A-lanthana, La vacancy next to Hf on the La site (V<sub>La</sub>–Hf<sub>La</sub>), charge -1, spin 1/2, about C1 symmetry, nucleus: La with 7 O at 2.38 to 2.79 Å, 2.57 Å from the atom with the most spin by PBEsol on HSE06 geometries (remark: this charge is never the stable one; not fully relaxed; the isotropic part lacks core polarization) → isotropic part of the ¹³⁹La hyperfine tensor -10.7 MHz, anisotropic HF constant b of ¹³⁹La (defined by A∥ = a + 2b) 1.39 MHz